Computed values

r²SCAN gives rhombohedral Cm6HfO12 (space group R-3, #148) an average volume per atom of 14.7 Å3/atom.
r²SCAN+U+rVV10 gives orthorhombic MnF5 (space group Pnma, #62) an average volume per atom of 12.9 Å3/atom.
r²SCAN predicts that orthorhombic BaPd2Au10 (space group Fmmm, #69) has a computed band gap of 0.00 eV.
r²SCAN+U predicts that NpSnF6 (space group Fm-3m) has an E above hull of 133 meV per atom and a volumetric mass density of 4.12 g/cm3.
r²SCAN gives orthorhombic BaInF5 (space group P212121, #19) a hole effective mass along the a axis of 6.7 m0 and a hole effective mass along the b axis of 29 m0.
HSE06 predicts that Rb2Ba3Cu2Sb2S10 (space group C2/m) has a computed band gap of 2.32 eV.
r²SCAN gives tetragonal LaAsO4 (space group I41/amd, #141) an E above hull of 15 meV per atom, an E_coh per atom of 5.62 eV atom⁻¹ and a volumetric mass density of 5.13 g/cm3.
r²SCAN+rVV10 gives monoclinic RbSc5Se8 (space group C2/m, #12) an average net Bader charge per Rb atom of 0.85 e, an average net Bader charge per Sc atom of 1.79 e and an average net Bader charge per Se atom of -1.23 e.